{"formula": "amorphous In-Ga-Zn-O (In:Ga:Zn = 2:1:3)", "case": "Zn atom (bonded to 4 O; 2.61 Å from the defect) at interstitial H (charge +1; as a hydroxyl; nearest metals Ga at 2.4 Å, In at 2.5 Å, Zn at 2.6 Å, Zn at 2.7 Å and In at 3.2 Å)", "xc": "r²SCAN", "remark": "not checked against measurements; a learned potential made the glass; includes a lasting rearrangement of the glass; without the cell's charged background, about 0.2 eV higher per unit of positive charge; with the core hole its sign may differ", "initial-state chemical shift of the Zn 1s binding energy from its mean in the defect-free film [eV]": -0.20, "change in the atom's initial-state Zn 1s binding energy on introducing the defect [eV]": 0.23}